Calculated properties

The reaction MoCl5 → MoCl4* + Cl* at a full inhibitor layer of (dimethylamino)trimethylsilane (bound by SiMe3(NMe2) → SiC5H14N* + ½ H2; 2.0 per nm²) on clean W(110) (supercell area of 1.48 nm²) was studied in r2SCAN+rVV10 (remark: not checked against measurements; the inhibitors move aside, over an unknown barrier), where its reaction energy from the separated reactants to the adsorbed products equals -5.70 eV.
Within HSE06, Zn/Hf co-substituted wurtzite AlN with cation-site fractions of 4.17% Zn and 4.17% Hf (no applied stress, one SQS realization with cell contents Al44Zn2Hf2N48) is found to have a low-frequency dielectric constant for E ⊥ c, clamped cell of 8.07 and an ε_zz (static, z ∥ c) at constant strain of 9.85.
Within PBEsol ΔSCF on r2SCAN+rVV10 geometries, bare bixbyite In2O3(111) is found to have a vacuum-referenced O 1s XPS binding energy of the interior component at a depth of roughly 4 Å (calibrated to a single measured peak) of 535.11 eV.
An F atom (bonded to B; one of 3 alike) of intact adsorbed BF3 on β-Si3N4(0001) slab terminated by 6.0 NH2 and 6.0 NH per square nanometer of surface (surface coverage 0.67 nm⁻²) was studied in r2SCAN on r2SCAN+rVV10 geometries, where its ground-state Bader charge of F equals -0.86 e, its q_Bader(F) with the core hole (hole charge included) equals -0.02 e, its adsorbate Bader electron gain in the core-hole state (overstates charge transfer) equals 0.11 and its range of initial-state F 1s core-level shifts among like atoms (max − min) equals 0.25 eV.
Within G0W0@r2SCAN + r2SCAN relaxation energies, W in an interstitial position in zirconium silicate in I41/amd (remark: a lower state may be missing; spin-orbit coupling matters here, and is left out; less sure for a partly filled d or f shell; the host's gap may be too narrow; not converged with the cell's size; not checked against measurements) is found to have a charge-state transition level (0/+) referenced to the VBM of 5.38 eV.
gaseous WCl5(NH2Me) was studied in ωB97M-V//PBE0-D3(BJ), where its multiplicity (2S + 1) of the ground state equals 2.
Within rev-vdW-DF2, Sn_Se in free-standing monolayer 1T-SnSe2 (remark: a carrier spreads over the cell; such values missed their lab check) is found to have a charge-state transition level (0/+) referenced to the VBM of 0.31 eV, a charge-state transition level (0/+) under the CBM of 0.41 eV and a position of the +1/0 defect transition level relative to E_vac of -5.87 eV.
Within PBEsol on r2SCAN+rVV10 geometries, perovskite SrTiO3 with 1 Ti replaced by Zr in a supercell of 4 formula units ((111) film, 0% epitaxial strain, P1 phase, pseudocubic setting a ≤ b ≤ c) (remark: not checked against measurements; for one orientation of the dopants) is found to have an a-axis Born effective charge averaged over the Sr atoms of 2.51 e, a mean Born effective charge Z*_bb of Sr of 2.51 e, a site-averaged BEC of Sr along c of 2.59 e, an a-axis Born effective charge averaged over the Zr atoms of 6.47 e, a mean Born effective charge Z*_bb of Zr of 6.50 e and a site-averaged BEC of Zr along c of 6.56 e.
Within LDA, Y,Ge-codoped polar orthorhombic (Pca2_1) ZrO2 with Y on 12.5% and Ge on 6.25% of the cation sites and compensating vacancies on 3.12% of the O sites (stress-free, one Zr26Y4Ge2O62 SQS, monodomain, 1 = long axis, 3 = polarization direction with fluorite as the nonpolar reference) (remark: not checked against measurements; the polar phase is strongly distorted) is found to have a stiffness tensor element c44 of 60 GPa, a stiffness tensor element c55 of 61 GPa and a stiffness tensor element c66 of 82 GPa.
Within a collision-limit estimate on PBE0-D3(BJ), the gas-phase reaction Ru(dmbd)(CO)3 → Ru(dmbd)(CO)2 + CO (dmbd: 2,3-dimethylbutadiene) (remark: not checked against measurements) is found to have a log₁₀ of the upper-bound high-pressure-limit rate coefficient in s⁻¹ at 200 °C of -1.4, a log₁₀ of the upper-bound high-pressure-limit rate coefficient in s⁻¹ at 300 °C of 2.1 and a log₁₀ of the upper-bound high-pressure-limit rate coefficient in s⁻¹ at 400 °C of 4.5.
Ca_Ru at the (111) intrinsic stacking fault in ruthenium in Fm-3m was studied in r2SCAN (VASP), where its ΔV_rel at a site remote from the fault plane equals 10.6 Å³.
Within HSE06 on r2SCAN+rVV10 geometries, Hf0.75Zr0.25O2 in the polar orthorhombic Pca2_1 phase (zero external stress, one special quasi-random Hf24Zr8O64 cell, domain-wall-free switching with interchange of the spacer and polar layers) (remark: another path to the same state is lower) is found to have a theoretical bandgap energy (at the transition state) of 6.45 eV.
an R-type WSe2 homobilayer switching from AbA BcB to AbA CaC stacking by interlayer sliding (ε_xx = ε_yy = -4%, atomic planes listed from the bottom, A/B/C for anions and a/b/c for cations) was studied in optB86b-vdW (remark: not checked against measurements; sensitive to the choice of valence shells), where its FK-model line energy of a shear stacking boundary equals 1.002 eV/nm, its tensile domain wall energy γ_DW from the Frenkel-Kontorova model equals 1.560 eV/nm and its width of a tensile domain wall in the Frenkel–Kontorova model equals 7.75 nm.
The reaction B-C + H2O → B-OH + H-C of one molecule with one B-C bond in a-SiBCN (8 at.% H, Si28B24N54C8H10 supercell) (at one representative 1.55 Å B–C bond, attacked B coordinated by 2 N and 1 C, leaving C by 2 B and 2 Si at 99°, 111° and 118° to that bond) was studied in transition-state theory on r2SCAN+rVV10 (remark: not checked against measurements; the glass is a bond-switching model; this glass's gap and easiest reactions may be those of defects; may be several orders of magnitude too high; no tunnelling or back reaction), where its common logarithm of the rate constant in s⁻¹ at T = 25 °C, given a molecule neighboring the bond equals -20.9 and its log₁₀ k_eff (effective rate per bond in s⁻¹, equilibrium with 1 bar gas, 25 °C) equals -20.9.
a near-interface O vacancy in a-Al2O3/β-Ga2O3(-201) (0.7 Å deep in the a-Al2O3 layer measured from interface 2, bonded to 2 Al and 2 Ga) was studied in HISS (remark: one site in one model; a lower structure may be missing; the same calculation in HSE06 missed its lab check), where its Fermi-level position of the +2/0 charge-state crossover above the β-Ga2O3 VBM equals 4.57 eV.
A Hf atom (bonded to 4 O, and to O of the surface) of intact adsorbed Hf(OiPr)4 on hydroxylated α-cristobalite SiO2(101) (single silanols, 4.9 OH/nm²) (surface coverage 0.61 nm⁻²) was studied in HSE06 ΔSCF on r2SCAN+rVV10 geometries (remark: not checked against measurements; at best metastable, as a reacted form is lower; less sure for a transition metal in a compound), where its core-level Hf 4f7/2 binding-energy shift (relative to Hf bonded to 4 O in gaseous Hf(OiPr)4) equals 0.11 eV.